| compound | space group | system | method | remark | hole effective mass (harmonic mean over directions) [m₀] |
|---|---|---|---|---|---|
| tetragonal lanthanum vanadate | I41/amd, No. 141 | ε_biax = +2% in the (100) plane | r2SCAN meta-GGA | doubtful | 1.540 |
| In3GaS4 | P3m1 | on the lattice of In3GaSe4 | PBE+D3(BJ) | - | 0.481 |
| GeSi3O8 | Immm | +1.5% shear strain between [010] and [001] | AM05 | - | 1.299 |
| PbHf2SiO8 | P3m1, No. 156 | - | GGA-PBEsol | doubtful | 5.987 |
| Mg2ZrSnO6 | Fm-3m | - | r2SCAN meta-GGA | doubtful | 1.487 |
| WMoO6 | P21, No. 4 | ε_[010] = -2.25%, uniaxial | PW91 | - | 1.717 |
| Li2ZrMoO6 | R3, No. 146 | - | GGA-PBEsol | doubtful | 2.025 |
| titanium orthosilicate | C2, No. 5 | under 4 GPa | vdW-DF-cx | doubtful | 3.663 |
| Na2La2Ti3O10 | I4/mmm, No. 139 | - | DFT-LDA | - | 1.579 |
| vanadium(II) chloride | C2/m, No. 12 | ε_biax = -3% in the (001) plane | DFT-LDA | doubtful | 6.610 |
| SnGeO4 | C2/m | - | GGA-PBEsol | doubtful | 2.930 |
| CdSnMgO3 | P4mm, No. 99 | under 6 GPa | PBE+D3(BJ) | - | 0.637 |
| ZrTi3O8 | C222 | +1.2% biaxial strain in the (100) plane | GGA-PBEsol | doubtful | 2.696 |
| BaPbHf2O6 | P4/mmm, No. 123 | ε_biax = -1.6% in the (001) plane | GGA-PBE | doubtful | 1.793 |
| Sc2Ge2S5 | P-3m1 | - | rev-vdW-DF2 | - | 0.554 |
| HfSi2O6 | C222 | - | AM05 | doubtful | 2.323 |